compound  symmetry  case  functional  remark  result
O vacancy near the interface of nitrided SiO2 on 4H-SiC(11-20)  -  layer: amorphous SiO₂, distance from interface 1: 0.6 Å, bonded atoms: 2 Si  HISS  one site in one model; one charge is only metastable; the defect moves or rebonds away from this site; the same calculation in HSE06 missed its lab check  (0/-2) charge transition level above the VBM of 4H-SiC 4.58 eV; (-1/-2) charge transition level above the VBM of 4H-SiC 3.95 eV
wurtzite gallium nitride  P6₃mc  nearest-neighbor Fᵢ–P_{N} pair, charge +1, Cs symmetry, local vibrational mode: the highest of 4, shared by the defect's F and P  RPBE at r2SCAN's lattice  may lie within the host's longitudinal optical band  harmonic wavenumber 743 cm-1